Calculated properties

At the r²SCAN level, an O atom (neighbours Ga at 1.83 Å (which has 4 O), Ga at 1.83 Å (3 O), Zn at 1.97 Å (4 O); 2.88 Å from the defect) at an O vacancy (charge +1; the missing O was bonded to 2 Ga and 1 Zn; nearest metals Ga at 1.9 Å, Zn at 2.5 Å, Zn at 2.9 Å, Ga at 3.2 Å and Ga at 3.5 Å) in amorphous gallium zinc oxide with an atomic Ga:Zn ratio of 2:1 (remark: not checked against measurements; a learned potential made the glass; this form is never the stable one in HSE06) shows a ¹⁷O isotropic hyperfine coupling constant of -76.0 MHz, a ¹⁷O hyperfine principal value (smallest in magnitude) of -62.0 MHz, an intermediate-magnitude principal component of the oxygen-17 hyperfine interaction of -62.0 MHz and a ¹⁷O hyperfine principal value (largest in magnitude) of -104 MHz.
According to r²SCAN, an O atom (neighbours In at 2.16 Å (which has 6 O), Zn at 2.21 Å (5 O), In at 2.24 Å (4 O), In at 2.25 Å (6 O); 3.24 Å from the defect) at an O vacancy holding one H (charge 0; as H on metal; the missing O was bonded to 1 In, 1 Ga and 1 Zn; nearest metals Ga at 1.7 Å, Zn at 2.2 Å, In at 2.6 Å, Zn at 3.1 Å and Zn at 3.5 Å) in amorphous InGaZnO4 of low density (5.53 g/cm³) (remark: not checked against measurements; a learned potential made the glass; this form is never the stable one in HSE06) has a ¹⁷O isotropic hyperfine coupling constant of -49.3 MHz, a ¹⁷O hyperfine principal value (smallest in magnitude) of -37.5 MHz, an intermediate-magnitude principal component of the oxygen-17 hyperfine interaction of -37.7 MHz and a ¹⁷O hyperfine principal value (largest in magnitude) of -72.6 MHz.
According to r²SCAN, an O atom (neighbours Ga at 1.85 Å (which has 4 O), Zn at 1.94 Å (4 O), Zn at 1.98 Å (4 O), Zn at 2.27 Å (3 O); 4.71 Å from the defect) at an O vacancy holding one H (charge 0; as H on metal; the missing O was bonded to 1 Ga and 3 Zn; nearest metals Zn at 1.9 Å, Zn at 2.1 Å, Ga at 2.1 Å, Zn at 3.0 Å and Ga at 3.3 Å) in amorphous gallium zinc oxide with an atomic Ga:Zn ratio of 1:1 (remark: not checked against measurements; a learned potential made the glass; the structure isn't a minimum in HSE06; it may ionize in a larger cell; this form is never the stable one in HSE06) has a ¹⁷O isotropic hyperfine coupling constant of -112 MHz, a ¹⁷O hyperfine principal value (smallest in magnitude) of -106 MHz, an intermediate-magnitude principal component of the oxygen-17 hyperfine interaction of -106 MHz and a ¹⁷O hyperfine principal value (largest in magnitude) of -126 MHz.
According to LAK on r²SCAN geometries, an O atom (neighbours Ga at 1.86 Å (which has 4 O), In at 2.10 Å (4 O), In at 2.27 Å (6 O); 3.09 Å from the defect) at an O vacancy with one H 3.0 Å away (charge 0; as H on metal; the missing O was bonded to 2 In, 1 Ga and 1 Zn; the metals nearest to the vacant site are In at 1.9 Å, In at 2.0 Å, In at 2.6 Å, In at 2.9 Å and In at 3.4 Å) in amorphous phase of In-Ga-Zn-O with 2:3:1 cation stoichiometry (remark: not checked against measurements; a learned potential made the glass; the structure isn't a minimum in HSE06; this form is never the stable one in HSE06) has a ¹⁷O isotropic hyperfine coupling constant of -77.0 MHz, a ¹⁷O hyperfine principal value (smallest in magnitude) of -60.0 MHz, an intermediate-magnitude principal component of the oxygen-17 hyperfine interaction of -61.0 MHz and a ¹⁷O hyperfine principal value (largest in magnitude) of -109 MHz.
According to r²SCAN, an O atom (neighbours Ga at 1.80 Å (which has 3 O), Ga at 1.85 Å (4 O), In at 2.25 Å (5 O); 5.47 Å from the defect) at an O vacancy holding one H (charge 0; as H on metal; the missing O was bonded to 2 In and 2 Ga; nearest metals Ga at 1.7 Å, Ga at 2.3 Å, In at 2.4 Å, In at 2.6 Å and Ga at 3.6 Å) in amorphous indium gallium oxide with an atomic In:Ga ratio of 1:2 (remark: not checked against measurements; a learned potential made the glass; it may ionize in a larger cell; this form is never the stable one in HSE06) has a ¹⁷O isotropic hyperfine coupling constant of -134 MHz, a ¹⁷O hyperfine principal value (smallest in magnitude) of -117 MHz, an intermediate-magnitude principal component of the oxygen-17 hyperfine interaction of -118 MHz and a ¹⁷O hyperfine principal value (largest in magnitude) of -168 MHz.
At the r²SCAN level, an O atom (neighbours Zn at 1.96 Å (which has 3 O), Zn at 2.02 Å (4 O), In at 2.19 Å (6 O), Ga at 2.23 Å (6 O), In at 2.37 Å (4 O); 3.15 Å from the defect) at an O vacancy with one H 3.1 Å away (charge 0; as H on metal; the missing O was bonded to 2 Ga and 1 Zn; the metals nearest to the vacant site are In at 1.9 Å, Zn at 2.2 Å, Ga at 2.7 Å, In at 3.0 Å and Ga at 3.1 Å) in amorphous phase of In-Ga-Zn-O with 1:1:2 cation stoichiometry (remark: not checked against measurements; a learned potential made the glass; it may ionize in a larger cell; this form is never the stable one in HSE06) shows a ¹⁷O isotropic hyperfine coupling constant of -98.0 MHz, a ¹⁷O hyperfine principal value (smallest in magnitude) of -81.0 MHz, an intermediate-magnitude principal component of the oxygen-17 hyperfine interaction of -82.0 MHz and a ¹⁷O hyperfine principal value (largest in magnitude) of -132 MHz.